Mn2ORa2Sb2 (space group P63/mmc); r2SCAN+rVV10; E_f -1.30 eV atom⁻¹
Ru3Tc (space group P63/mmc); r2SCAN; E_f -0.07 eV atom⁻¹
K3O7ScSi2 (space group P63/mmc); PBE0; E_f -2.79 eV atom⁻¹
Bi2O2S (space group I4/mmm); r2SCAN; E_f -1.04 eV atom⁻¹
GeO2Sc2 (space group I4/mmm); r2SCAN+rVV10; E_f -2.60 eV atom⁻¹
BaCu8Mg2O26V6 (space group Pm); r2SCAN+U; E_f -1.94 eV atom⁻¹
C2Ga2Nb3Ta (space group P3m1); r2SCAN; E_f -0.60 eV atom⁻¹
Gd2Ni2O5 (space group P4/mmm); r2SCAN; E_f -2.36 eV atom⁻¹
NSnZr3 (space group Cmcm); r2SCAN; E_f -1.14 eV atom⁻¹
alpha-B2EuO4; r2SCAN; E_f -2.87 eV atom⁻¹
Bi2BrClO2 (space group P4/nmm); r2SCAN+D4; E_f -1.38 eV atom⁻¹
Be2MgSe3 (space group Cc); r2SCAN; E_f -1.07 eV atom⁻¹